Task: estimate the r²SCAN+rVV10 result for CsAuO2 in C2/m (remark: doubtful: it relaxed to a cell whose proportions differ from the given one's by over 8%).
Answer: absorption edge at α = 10 μm⁻¹ 3.154 eV, reflectance at 589 nm 16.94 %, n at 589 nm 2.399, k at 589 nm 0.012, n at 193 nm 2.118 and k at 193 nm 1.059